Simulation summary

CdGaF5 [C2/c] by HSEsol → formation enthalpy -2.60 eV atom⁻¹
ZrFe4Si2 [P42/mnm], no spin by r²SCAN → formation enthalpy -0.17 eV atom⁻¹
ilmenite-type MgO3Sn [R-3, no. 148], no spin by HSE06 → formation enthalpy -2.13 eV atom⁻¹
CaCo2Si2 [P4/nmm] by r²SCAN → formation enthalpy -0.45 eV atom⁻¹
C8Ge2W2Zr7 [P63/mmc, no. 194] by r²SCAN → formation enthalpy -0.69 eV atom⁻¹
CaSn(SO4)3 [R3] by r2SCANh → formation enthalpy -1.81 eV atom⁻¹
Ca3N2 [C2/m, no. 12] by r²SCAN → formation enthalpy -0.91 eV atom⁻¹; vs lab value: Ca3N2 (Ia-3): formation enthalpy = -103.2 kcal/mol, or -0.895 eV/atom
ikunolite (Bi4S3) [R-3m, no. 166] by r2SCAN+D4 → formation enthalpy -0.28 eV atom⁻¹
Al3LiNd6O16Sr2 [P4/mmm, no. 123] by r²SCAN → formation enthalpy -3.40 eV atom⁻¹
O12SnV4 [R-3, no. 148] by r²SCAN → formation enthalpy -2.36 eV atom⁻¹
CaSc2O4 [Pnma] by r²SCAN → formation enthalpy -3.69 eV atom⁻¹
Lu2Si4Ta2Ti [P41212, no. 92] by r²SCAN → formation enthalpy -0.83 eV atom⁻¹
FGa7HN7O4Zn4 [Pmn21, no. 31] by HSE06+D3 → formation enthalpy -1.04 eV atom⁻¹
B3ClS4 [Cmc21, no. 36] by r²SCAN → formation enthalpy -0.61 eV atom⁻¹
GeS2 [Ibam, no. 72] by r2SCAN+rVV10 → formation enthalpy -0.36 eV atom⁻¹; vs lab value: GeS2 (phase not stated): formation enthalpy = -125.4 kJ/mol (298 K)
BaKLaO12SrTi4 [Pmm2, no. 25] by HSE06 → formation enthalpy -3.21 eV atom⁻¹
CaAg7BeAl7Te16 [P2] by HSEsol → formation enthalpy -0.50 eV atom⁻¹
In3S12Sc7 [C2/c, no. 15] by r2SCAN+rVV10 → formation enthalpy -1.84 eV atom⁻¹
O9Sc2Y4 [C2/m, no. 12] by r²SCAN → formation enthalpy -3.84 eV atom⁻¹
AgAlGaRbS4 [C2/c, no. 15] by r2SCANh → formation enthalpy -1.10 eV atom⁻¹
Ca2Cd2P2Se [R-3m, no. 166] by r²SCAN → formation enthalpy -1.18 eV atom⁻¹
B8CoFe [P2/m, no. 10] by r²SCAN → formation enthalpy -0.06 eV atom⁻¹
Ta4Mo3C8 [I4/mmm] by r²SCAN → formation enthalpy -0.13 eV atom⁻¹
Ni3InGeS2 [R-3m] by r²SCAN → formation enthalpy -0.38 eV atom⁻¹
O3Sn2 [Iba2, no. 45] by r2SCAN+rVV10 → formation enthalpy -1.71 eV atom⁻¹
C9Rb2 [P6/mmm, no. 191] by r²SCAN → formation enthalpy 0.02 eV atom⁻¹
Ca7O32RaW8 [C2, no. 5] by r2SCANh → formation enthalpy -2.83 eV atom⁻¹
B70Mg34Th [P6/m, no. 175] by r²SCAN → formation enthalpy -0.18 eV atom⁻¹
ClPZn2 [P-3m1, no. 164] by HSE06 → formation enthalpy -0.58 eV atom⁻¹
Mg3MnO4 [I4/mmm, no. 139] by r2SCAN+U → formation enthalpy -2.75 eV atom⁻¹
Ba3O4Pt [Cmm2, no. 35] by r²SCAN → formation enthalpy -2.29 eV atom⁻¹
Al2Co3Si [P-3m1, no. 164] by r²SCAN → formation enthalpy -0.52 eV atom⁻¹